Simulation summary

tetragonal beryllium imide (No. 129), carriers: electrons by PBEsol, with HSE06's band energies => electron mobility along the highest-mobility axis (full matrix elements) 640 cm2/V·s, ab-plane electron mobility μ$_e$ for tetragonal, trigonal or hexagonal symmetry 640 cm2/V·s, electron mobility along the c axis of a tetragonal, trigonal or hexagonal crystal 200 cm2/V·s, n-type weighted mobility μ$_n$(m$_d$*/m$_0$)^(3/2) 200 cm2/V·s, electron momentum relaxation time 150 fs, n-type Seebeck coefficient magnitude predicted by that model for 10¹⁸ carriers/cm³ 370 μV/K
hexagonal NaNbSe$_2$ (No. 194), carriers: electrons by PBEsol, with HSE06's band energies => electron mobility along the highest-mobility axis (full matrix elements) 180 cm2/V·s, ab-plane electron mobility μ$_e$ for tetragonal, trigonal or hexagonal symmetry 120 cm2/V·s, electron mobility along the c axis of a tetragonal, trigonal or hexagonal crystal 180 cm2/V·s, weighted electron mobility 370 cm2/V·s, electron momentum relaxation time 46 fs, n-type Seebeck coefficient magnitude predicted by that model for 10¹⁸ carriers/cm³ 530 μV/K
tetragonal Ca$_4$CdO$_5$ (No. 87), carriers: electrons by PBEsol, with HSE06's band energies => electron mobility along the highest-mobility axis (full matrix elements) 120 cm2/V·s, ab-plane electron mobility μ$_e$ for tetragonal, trigonal or hexagonal symmetry 120 cm2/V·s, electron mobility along the c axis of a tetragonal, trigonal or hexagonal crystal 120 cm2/V·s, n-type weighted mobility μ$_n$(m$_d$*/m$_0$)^(3/2) 32 cm2/V·s, electron momentum relaxation time 29 fs, n-type Seebeck coefficient magnitude predicted by that model for 10¹⁸ carriers/cm³ 330 μV/K
Cd2SiO4 (I-42m), carriers: electrons by PBEsol, with HSE06's band energies => electron mobility along the highest-mobility axis (full matrix elements) 66 cm2/V·s, ab-plane electron mobility μ$_e$ for tetragonal, trigonal or hexagonal symmetry 66 cm2/V·s, electron mobility along the c axis of a tetragonal, trigonal or hexagonal crystal 65 cm2/V·s, n-type weighted mobility μ$_n$(m$_d$*/m$_0$)^(3/2) 15 cm2/V·s, electron momentum relaxation time 14 fs, acoustic phonon contribution to electron resistivity (to the nearest 5%) 10 %
hexagonal CsLuO$_2$ (No. 194), carriers: electrons by PBEsol, with HSE06's band energies => electron mobility along the highest-mobility axis (full matrix elements) 67 cm2/V·s, ab-plane electron mobility μ$_e$ for tetragonal, trigonal or hexagonal symmetry 67 cm2/V·s, electron mobility along the c axis of a tetragonal, trigonal or hexagonal crystal 32 cm2/V·s, n-type weighted mobility μ$_n$(m$_d$*/m$_0$)^(3/2) 67 cm2/V·s, electron momentum relaxation time 14 fs, n-type Seebeck coefficient magnitude predicted by that model for 10¹⁸ carriers/cm³ 450 μV/K
hexagonal LiBaP (No. 194), carriers: electrons by PBEsol, with HSE06's band energies => electron mobility along the highest-mobility axis (full matrix elements) 59 cm2/V·s, ab-plane electron mobility μ$_e$ for tetragonal, trigonal or hexagonal symmetry 59 cm2/V·s, electron mobility along the c axis of a tetragonal, trigonal or hexagonal crystal 41 cm2/V·s, n-type weighted mobility μ$_n$(m$_d$*/m$_0$)^(3/2) 75 cm2/V·s, electron momentum relaxation time 13 fs, n-type Seebeck coefficient magnitude predicted by that model for 10¹⁸ carriers/cm³ 510 μV/K